Computed values

Within DFT-HSE06, orthorhombic Bi3Cl4EuO4 [Pmm2, no. 25] is found to have a calculated smallest direct gap of 2.03 eV.
Within r2SCAN+rVV10, RbMg2In2Cl7 [C2/m] is found to have a calculated smallest direct gap of 3.67 eV.
triclinic Cr2Li3Mn2O8 [P-1, no. 2] was studied in DFT-HSE06, where its calculated smallest direct gap equals 2.80 eV.
tetragonal Na2RbS4V [I-42m, no. 121] was studied in DFT-HSE06, where its calculated smallest direct gap equals 2.41 eV and its calculated E_gap with SO coupling equals 2.40 eV.